First-principles data

## MoWS2Te2 (Cm, no. 8), isolated sheet, 2-layer-thick film
LDA results
remark: doubtful
ionization potential: 5.96 eV

## NbScSi (Fmmm, no. 69)
LAK results
remark: doubtful: it includes the strain energy of another functional's geometry
formation enthalpy: -0.65 eV/atom

## ε-GaTe, isolated sheet, 2-layer-thick film
HSE06@PBE results
remark: doubtful
E_vac − E_CBM: 3.71 eV

## TaHfC2 (P4/mmm, no. 123), (110) surface, d_slab = 9.0 Å
LDA results
γ_surf: 2.01 J/m²

## ordered HfTe0.75Se1.25, isolated sheet
LDA results
remark: doubtful: it includes the strain energy of another functional's geometry
formation enthalpy: -1.04 eV/atom

## Si4Ge3C (P-43m, no. 215)
r²SCAN results
density of electronic states g(E) within roughly 0.4 eV on either side of the Fermi level: 0.057 states/eV per atom

## Al2In2Se5S (C2, no. 5)
PET-MAD-S 1.6 (machine-learned potential) results
polycrystalline shear modulus in the Voigt-Reuss-Hill approximation: 29.24 GPa
E_Hill: 77.69 GPa
highest Γ-point phonon frequency of the simulation cell: 308.4 cm⁻¹
energy of mixing ΔE_mix (reference states: InAlS3 and InAlSe3, both in space group R32): 1.656 meV atom⁻¹
Poisson's ratio (Voigt–Reuss–Hill average): 0.329
polycrystalline longitudinal sound velocity: 4.672 km s⁻¹

## Ca2MgPdZn (Imm2), (100) surface, 6.5 Å film
GGA-PBEsol results
mean nearest-neighbour distance: 2.735 angstrom
extent of the slab's atomic coordinates along the surface normal: 4.445 angstrom
minimum nearest-neighbour distance: 2.521 angstrom